DFT results

Within r²SCAN on HSE06 geometries, As on N's site next to Mg on Ga's site in wurtzite GaN (P63mc) (charge 0, spin 1/2, about C3v symmetry, nucleus: N with 3 Ga at 1.91 to 1.93 Å and 1 Mg at 2.00 Å, 3.24 Å from the atom with the most spin, mean of 3 alike) is found to have a quadrupole coupling eQVzz/h of ¹⁴N of -1.88 MHz and a net spin on the atom (in its Voronoi cell) of 0.071 electrons.
Platinum substituting for aluminum (Pt$_\text{Al}$) in AlN (aluminum nitride) (charge +2, spin 1/2, about Cs symmetry, nucleus: N with 4 Al at 1.86 to 1.91 Å, 4.78 Å from the atom with the most spin, mean of 2 alike) was studied in r²SCAN on HSE06 geometries, where its quadrupole coupling eQVzz/h of ¹⁴N equals 0.05 MHz and its net spin on the atom (in its Voronoi cell) equals 0.022 electrons.
Within r²SCAN on HSE06 geometries, a boron-site vacancy (V$_\text{B}$) in h-BN (at the measured lattice, charge 0, spin 1/2, about C2v symmetry, nucleus: N with 3 B at 1.44 to 1.45 Å, 2.38 Å from the atom with the most spin, mean of 4 alike) (remark: may be spin-contaminated; the sign means little, as η is near 1) is found to have a quadrupole coupling eQVzz/h of ¹⁴N of -0.32 MHz.
A pair made of copper substituting for zinc and nitrogen substituting for oxygen (Cu$_\text{Zn}$–N$_\text{O}$) in ZnO (zinc oxide) (charge +3, spin 1/2, about Cs symmetry, nucleus: N with 1 O at 1.25 Å and 1 Cu at 1.88 Å, part of the defect and with the most spin) was studied in r²SCAN on HSE06 geometries (remark: may be spin-contaminated), where its quadrupole coupling eQVzz/h of ¹⁴N equals -3.08 MHz and its net spin on the atom (in its Voronoi cell) equals 0.840 electrons.
A pair made of a magnesium substitutional and a nitrogen substitutional (Mg$_\text{C}$–N$_\text{C}$) in C (Fd$\bar{3}$m, No. 227) (charge 0, spin 1/2, about Cs symmetry, nucleus: N with 3 C at 1.48 Å and 1 Mg at 1.80 Å, part of the defect, 3.04 Å from the atom with the most spin) was studied in r²SCAN on HSE06 geometries, where its quadrupole coupling eQVzz/h of ¹⁴N equals -7.22 MHz and its net spin on the atom (in its Voronoi cell) equals 0.000 electrons.
F on O's site next to O on N's site in Si2N2O (Cmc21) (charge +1, spin 1/2, about C1 symmetry, nucleus: N with 3 Si at 1.70 to 1.74 Å, 3.16 Å from the atom with the most spin) was studied in r²SCAN on HSE06 geometries (remark: this charge is never the stable one), where its quadrupole coupling eQVzz/h of ¹⁴N equals -2.31 MHz and its net spin on the atom (in its Voronoi cell) equals 0.011 electrons.
Palladium substituting for silicon (Pd$_\text{Si}$) in β-Si$_{3}$N$_{4}$ (charge -2, spin 1, about Cs symmetry, nucleus: N with 2 Si at 1.65 Å and 1 Pd at 2.06 Å, 2.06 Å from the atom with the most spin) was studied in r²SCAN on HSE06 geometries, where its quadrupole coupling eQVzz/h of ¹⁴N equals -2.17 MHz and its net spin on the atom (in its Voronoi cell) equals 0.186 electrons.